Simulation summary

1. the aqueous oxidation of the Ge-Ge bond of Ge(GeH3)3-GeH3 (a cluster model of germanium) by peracetic acid, 3 further explicit waters, etchant at 1 mol/L, one-step oxidation: ωB97M-V/C-PCM//B3LYP-D4 (remark: this method missed its lab check; the change with temperature is unreliable; B3LYP-D4 and ωB97M-V disagree, so the saddle may be misplaced; probably too high, as this functional overestimates saddles with a long O-O bond; ωB97M-V's barriers for Ge and SiGe are far above those from measured etch rates) per-bond log10 TST rate (rate in s⁻¹) for 1 M etchant at T = 80 °C -14.1
2. Ge–Si hydrolysis (cluster: GeH₃-SiH₃, model for: SiGe, reagent and solvent: water), 3 further explicit waters, in pure water, direct path with no adduct: ωB97M-V/C-PCM//B3LYP-D4 (remark: this method missed its lab check; the change with temperature is unreliable; ωB97M-V's barriers for Ge and SiGe are far above those from measured etch rates) log₁₀(k_TST/s⁻¹) per bond (pure H₂O, 80 °C) -19.3, log₁₀(k_TST/s⁻¹) per bond (pure H₂O, 160 °C) -14.6
3. the aqueous cleavage of the Si-O bond of Si(OH)2F-OH by HF with H3O⁺, 3 further explicit waters, etchant at 1 mol/L, its parts already together, associative path: r²SCAN-D4/SMD//B3LYP-D4 (remark: this method missed its lab check; the change with temperature is unreliable) log10(k_Eyring/s⁻¹) per bond at 80 °C with 1 mol/L pre-associated etchant 4.8
4. F⁻-assisted hydrolysis of the Si–N bond in the silicon nitride cluster model Si(OH)₃-NH₂ in aqueous solution, 3 further explicit waters, etchant at 1 mol/L, associative path: ωB97M-V/C-PCM//B3LYP-D4 (remark: this method missed its lab check; the change with temperature is unreliable; a lower path may exist; ωB97M-V's Si-N barriers are far below those from measured etch rates) per-bond log10 TST rate (rate in s⁻¹) for 1 M etchant at T = 80 °C 2.9
5. the aqueous cleavage of the Ti-N bond of TiF3-NH2 (a cluster model of the oxidised surface of a nitride of Ti) by F⁻, 3 further explicit waters, etchant at 1 mol/L, a path on which the metal first binds the new group: LC-ωPBE-D3(BJ)/SMD//B3LYP-D4 (remark: this method missed its lab check; the change with temperature is unreliable; the metal has fewer neighbors than in many solids, so may react far more easily than its film; the metal may hold too few waters; ωB97M-V's barriers on metals are below measured ones) per-bond log10 TST rate (rate in s⁻¹) for 1 M etchant at T = 80 °C 7.2
6. aqueous-phase reaction in which H₂O₂ oxidizes the Si-H bond of a SiH₂(GeH₃)-H cluster used to model SiGe, 3 further explicit waters, etchant at 1 mol/L, multistep oxidation: PBE0-D3(BJ)/SMD//B3LYP-D4 (remark: this method missed its lab check; the change with temperature is unreliable) per-bond log10 TST rate (rate in s⁻¹) for 1 M etchant at T = 80 °C -6.8
7. the aqueous oxidation of the Ge-Sn bond of GeF3-SnH3 (a cluster model of GeSn) by H2O2, 3 further explicit waters, etchant at 1 mol/L, multistep oxidation: r²SCAN-D4/SMD//B3LYP-D4 (remark: this method missed its lab check; the change with temperature is unreliable) per-bond log10 TST rate (rate in s⁻¹) for 1 M etchant at T = 80 °C 0.7
8. aqueous reaction in which F⁻ breaks the Ge-Ge bond of the Ge model cluster GeHF₂-GeH₃, 3 further explicit waters, etchant at 1 mol/L, associative path: ωB97M-V/C-PCM//B3LYP-D4 (remark: this method missed its lab check; the change with temperature is unreliable; B3LYP-D4 and ωB97M-V disagree, so the saddle may be misplaced; ωB97M-V's barriers for Ge and SiGe are far above those from measured etch rates) per-bond log10 TST rate (rate in s⁻¹) for 1 M etchant at T = 80 °C -4.4
9. the aqueous cleavage of the Ga-O bond of Ga(OH)2(H2O)-OGa(OH)2(H2O) (a cluster model of Ga2O3) by H2SO4, 3 further explicit waters, etchant at 1 mol/L, its parts already together, a path on which the metal first binds the new group: r²SCAN-D4/SMD//B3LYP-D4 (remark: this method missed its lab check; the change with temperature is unreliable; the metal has fewer neighbors than in many solids, so may react far more easily than its film; the metal may hold too few waters; ωB97M-V's barriers on metals are below measured ones; forms with a further bridge, which can be much lower, were left out) log10(k_Eyring/s⁻¹) per bond at 80 °C with 1 mol/L pre-associated etchant 4.2, log10(k_Eyring/s⁻¹) per bond at 160 °C with 1 mol/L pre-associated etchant 5.8
10. the aqueous cleavage of the Si-O bond of Si(NH2)(OH)2-OSiH3 (a cluster model of silicon oxynitride) by water, 3 further explicit waters, in pure water, associative path: r²SCAN-D4/SMD//B3LYP-D4 (remark: this method missed its lab check; the change with temperature is unreliable; probably overstates the barrier, as another protonated group would leave first) log₁₀(k_TST/s⁻¹) per bond (pure H₂O, 80 °C) 3.8, log₁₀(k_TST/s⁻¹) per bond (pure H₂O, 160 °C) 4.7
11. breaking of the germanium–germanium bond in GeH₂(GeH₃)-GeH₃ (a molecular model of germanium) by the OH⁻ anion with the N(CH₃)₄⁺ cation in water, 3 further explicit waters, etchant at 1 mol/L, its parts already together, direct path with no adduct: ωB97M-V/C-PCM//B3LYP-D4 (remark: this method missed its lab check; the change with temperature is unreliable; ωB97M-V's barriers for Ge and SiGe are far above those from measured etch rates) log10(k_Eyring/s⁻¹) per bond at 80 °C with 1 mol/L pre-associated etchant -2.5
12. silicon–carbon bond cleavage by HF under aqueous conditions for SiC or SiCO modeled as the cluster Si(OH)₃-CH(SiH₃)₂, 3 further explicit waters, etchant at 1 mol/L, associative path: r²SCAN-D4/SMD//B3LYP-D4 (remark: this method missed its lab check; the change with temperature is unreliable) per-bond log10 TST rate (rate in s⁻¹) for 1 M etchant at T = 80 °C -6.7
13. aqueous cleavage of the Sn-O bond of Sn(OH)3-OZn(OH)(H2O)2 (a cluster model of an oxide of In, Ga, Zn or Sn, such as IGZO or ITO) by H2O2 (keeping its O-O bond), 3 further explicit waters, etchant at 1 mol/L, a path on which the metal first binds the new group: ωB97M-V/C-PCM//B3LYP-D4 (remark: this method missed its lab check; the change with temperature is unreliable; another path, with a much lower barrier, may be taken instead; the metal has fewer neighbors than in many solids, so may react far more easily than its film; the metal may hold too few waters; ωB97M-V's barriers on metals are below measured ones; forms with a further bridge, which can be much lower, were left out) per-bond log10 TST rate (rate in s⁻¹) for 1 M etchant at T = 80 °C 2.4
14. scission of the germanium–oxygen bond in Ge(OH)₃-OSiH₃ (a molecular model for the oxide of SiGe) by H₃PO₄ in water, 3 further explicit waters, etchant at 1 mol/L, associative path: ωB97M-V/C-PCM//B3LYP-D4 (remark: this method missed its lab check; the change with temperature is unreliable) per-bond log10 TST rate (rate in s⁻¹) for 1 M etchant at T = 80 °C 5.1, per-bond log10 TST rate (rate in s⁻¹) for 1 M etchant at T = 160 °C 4.3
15. the aqueous oxidation of the Si-Si bond of Si(OSiH3)3-SiH3 (a cluster model of silicon under its native oxide) by H2O2, 3 further explicit waters, etchant at 1 mol/L, one-step oxidation: ωB97M-V/C-PCM//B3LYP-D4 (remark: this method missed its lab check; the change with temperature is unreliable) per-bond log10 TST rate (rate in s⁻¹) for 1 M etchant at T = 80 °C -7.2
16. the aqueous oxidation of the Si-Ge bond of Si(GeH3)(OH)2-GeH3 (a cluster model of SiGe) by Cl2, 3 further explicit waters, etchant at 1 mol/L, one-step oxidation: PBE0-D3(BJ)/SMD//B3LYP-D4 (remark: this method missed its lab check; the change with temperature is unreliable; ωB97M-V's barriers for Ge and SiGe are far above those from measured etch rates) per-bond log10 TST rate (rate in s⁻¹) for 1 M etchant at T = 80 °C 3.2